(110) ordered CoGa0.8Al0.2 surface [P4/mmm], 4.0 Å thick layer / DFT-LDA (remark: doubtful: it includes the strain energy of another functional's geometry) / surface energy σ: 2.29 J m-2
(111) Ti3Ga surface [Pm-3m], 11.5 Å thick layer / SG4 / surface energy σ: 2.16 J m-2
U2RhC2 [I4/mmm], (001) surface, 6.2 Å film / CHGNet 0.3.0 (machine-learned potential) / surface energy σ: 1.64 J m-2
(110) HfZr2Zn3 surface [P4/mmm], 4.6 Å thick layer / SOGGA (remark: doubtful: it includes the strain energy of another functional's geometry) / surface energy σ: 2.03 J m-2
(001) rock-salt PbPo surface, 16.4 Å thick layer / GGA-PBEsol / surface energy σ: 0.23 J m-2
(10-10) Sc3Ru3BP2 surface [P-62m], 5.6 Å thick layer / r2SCAN meta-GGA / surface energy σ: 2.18 J m-2
(11-20) Ga3AlP3Sb surface [R3m], 4.0 Å thick layer / HSE06 hybrid DFT / surface energy σ: 0.53 J m-2
(100) Ba2Bi surface [I4/mmm], 5.2 Å thick layer / DFT-LDA (remark: doubtful: it includes the strain energy of another functional's geometry) / surface energy σ: 0.60 J m-2